Simulation summary

1. hafnium zirconate [Pc, #7], nearest-neighbor La_Zr–La_Zr pair, polar orthorhombic phase, Hf and Zr in alternate (001) planes, charge -1, spin 1/2, about C1 symmetry, nucleus: Zr with 7 O at 2.02 to 2.28 Å, 2.12 Å from the atom with the most spin: DD-PBE0 on HSE06 geometries (remark: this charge is never the stable one; the isotropic part lacks core polarization) ⁹¹Zr anisotropic hyperfine coupling constant b (A∥ = a + 2b) -0.71 MHz
2. F at the Cu Σ11 (332) symmetric tilt GB with [11̄0] tilt axis (fcc), one impurity atom per 1.20 nm²: RPBE (remark: only its sign in r2SCAN was checked against measurements) change in ideal work of separation per segregant atom, Rice-Wang thermodynamic model, segregant at its most favourable site on either fracture surface (negative if embrittling) -1.89 eV
3. Ru(acac)3 adsorbed on Al-terminated RuAl(100) precovered with 22.3 Ru per nm², 1.61 nm² cell, acac: acetylacetonate: rev-vdW-DF2 (remark: this method missed its lab check on clean surfaces; the search may have missed a lower arrangement of the layer) binding energy to the surface (negative if bound) -7.29 eV
4. gold dialuminide [Fm3̄m, #225], argon interstitial migration, along the migration path, Ar displaces a host Al atom and occupies its site: PBEsol + harmonic transition-state theory on rescaled r²SCAN geometries and vibrations (remark: not checked against measurements; one saddle of the network is mostly a move of host atoms, with an assumed prefactor; most of the impurity would be trapped at vacancies, so a measured diffusivity would be lower) common logarithm of the diffusion constant in m² s⁻¹ at 100 °C -14.0, common logarithm of the diffusion constant in m² s⁻¹ at 400 °C -10.0, common logarithm of the diffusion constant in m² s⁻¹ at 800 °C -8.1, Arrhenius activation energy E_a of diffusion at 400 °C 0.67 eV, log10 D_0 (D_0 in m²/s, T = 400 °C) -5.0
5. α-cristobalite SiO₂(101) surface with 4.9 single silanol groups/nm², reaction O-AlMeCl* + H2O2 → O-AlCl(OOH)* + CH4 (co-reactant's ligand exchange; following O-H* + AlMe2Cl → O-AlMeCl* + CH4; the grafted Al is bonded to one O and one OH of the surface), slab area 1.63 nm² per cell: HSE06-D3(BJ)//r²SCAN+rVV10 with a ωB97M-V cluster correction (remark: not checked against measurements) initial-state adsorption energy ΔE_ads (negative if energetically favourable) -0.81 eV, final-state energy with the by-product desorbed, referenced to the isolated reactants -1.45 eV, reaction energy ΔE_r before product desorption, referenced to the separated reactants -1.65 eV, E_des of the gas-phase product 0.20 eV
6. F interstitial located at the Sigma 5 (310)[001] symmetric tilt boundary in fluorite CoSi₂, one impurity atom per 0.89 nm²: DFT-PBEsol (remark: not checked against measurements) segregation energy from its most stable form, which pushes one Co off its site into an interstice, in bulk CoSi2 (negative if bound) (most stable site) -1.29 eV
7. bare Si(100) in the p(2×2) buckled-dimer reconstruction, C atom (bonded to 3 H and C) of intact adsorbed EtNH2, coverage 0.85 × 10¹⁴ cm⁻²: PBEsol ΔSCF on r²SCAN+rVV10 geometries C 1s BE (vs. E_vac of the adsorbate-free surface, one-point calibration to experiment) 290.79 eV
8. lutetium-doped HfO₂ in the polar Pca2_1 phase, Lu on 6.25% of cation sites with compensating V_O on 1.56% of O sites, single-domain (111) epitaxial film at +2% in-plane biaxial strain, single Hf₃₀Lu₂O₆₃ SQS, 1 ∥ long axis, 3 ∥ polarization defined relative to the fluorite phase: DFT-PBEsol (remark: not checked against measurements) piezoelectric stress constant e33 -1.21 C m⁻², piezoelectric stress constant e31 -2.25 C m⁻², piezoelectric stress constant e32 -1.57 C m⁻², piezoelectric stress constant e15 -0.37 C m⁻², piezoelectric stress constant e24 0.68 C m⁻²
9. hydroxylated m-HfO₂(1̄11) with 2.3 terminal and 2.3 bridging OH groups per nm², band of the Hf-O stretch of OH bonded to two Hf (the lower in wavenumber of 2 such; one mode per cell) at the reacting site before the step O-H* + O-HfCl3* → (O)2HfCl2* + HCl (earlier: HfCl4 binds at O-H and loses Cl as HCl), supercell cross-section 1.3 nm²: rev-vdW-DF2 (remark: not checked against measurements; less sure, as it couples to atoms that were held) surface-normal component of the infrared intensity per cell 6.0 km/mol
10. the reactant complex of the gas-phase abstraction YCl3 + CH3 → YCl2 + CH3Cl, doublet: ωB97X-D3(BJ) Y–Cl separation for the bond that undergoes scission in the reaction 2.44 Å, Mayer bond order of the reaction's scissile Y–Cl bond 1.00, C–Cl separation for the bond created by the reaction 3.78 Å, Mayer bond order of the C–Cl bond formed in the reaction 0.00
11. water attack on cluster-modeled SiCN (Si(CH₃)₂(NH₂)-NHSiH₃) with Si-N bond rupture in aqueous solution, neat H₂O, associative path, 3 added explicit H₂O: ωB97M-V/SMD//B3LYP-D4 (remark: this method missed its lab check; the change with temperature is unreliable; rough, as its top isn't a saddle; ωB97M-V's Si-N barriers are far below those from measured etch rates) Gibbs free energy of activation ΔG‡ at 80 °C for the greatest climb from the reactants or any previously reached minimum 93.5 kJ mol⁻¹, log10 of the Eyring rate constant per bond (s⁻¹) in pure water at 80 °C -1.0, Gibbs free energy of activation ΔG‡ at 160 °C for the greatest climb from the reactants or any previously reached minimum 108.3 kJ mol⁻¹, log10 of the Eyring rate constant per bond (s⁻¹) in pure water at 160 °C -0.1
12. the reaction Ni(dmap)2* → Ni(dmap)* + dmap* on Al/Ni-terminated NiAl(110) precovered with 1.2 dmap per nm², 1.64 nm² cell, dmap: 1-dimethylamino-2-propoxide: RPBE//rev-vdW-DF2 (remark: the layer has a lower arrangement that the search missed; the search may have missed a lower arrangement of the layer; the clean surface was searched harder than the layer; DFT didn't follow the whole path; the clean surface's value is doubtful; it binds differently on the clean surface) change in transition-state energy from the clean surface, with both energies relative to the gas 0.48 eV